Task: estimate the HSE06 on r2SCAN geometries result for an O atom (bonded to 3 In; 2.87 Å from the defect) at an O vacancy (charge 0; the missing O was bonded to 1 In and 2 Zn; nearest metals Zn at 1.7 Å, Zn at 1.7 Å, In at 2.5 Å, Ga at 3.6 Å and Zn at 3.6 Å) in a-InGaZnO₄ cooled at a rate of 270 × 10¹² K/s (remark: such values missed their lab check; a learned potential made the glass).
Answer: quadrupole coupling C_Q of ¹⁷O 5.61 MHz

Task: estimate the HSE06 on r2SCAN geometries result for an O atom (bonded to 2 Ga and 1 Zn; to 1 In and 2 Ga without the defect; 1.88 Å from the defect) at interstitial H (charge -1; as a hydroxyl; nearest metals Zn at 2.2 Å, In at 2.5 Å, In at 2.7 Å, Ga at 3.3 Å and Ga at 3.3 Å) in amorphous indium gallium zinc oxide with an atomic ratio of In:Ga:Zn = 3:1:2 (remark: such values missed their lab check; a learned potential made the glass; the structure isn't a minimum in HSE06; it may ionize in a larger cell; metals trap two of the electrons, and in HSE06 such forms are almost never as stable as charge +1; includes a lasting rearrangement of the glass).
Answer: quadrupole coupling C_Q of ¹⁷O 4.34 MHz